DFT results

a-Al₂O₃ with an OH site density of 7.2 sites/nm², methoxo(methyl)bis(methylcyclopentadienyl)hafnium adsorbed, cell footprint 2.22 nm²; r²SCAN+rVV10 (remark: includes a rearrangement of the surface; one patch of a glass that a learned potential made; the slab has a lower form); minimum interatomic distance between O of the adsorbed molecule and Al of the substrate surface 1.86 Å; minimum interatomic distance between Hf of the adsorbed molecule and O of the substrate surface 2.15 Å; adsorption-induced elongation of the molecule's longest-stretched Hf-O bond 19 %; net Bader charge of the adsorbed molecule -0.09 e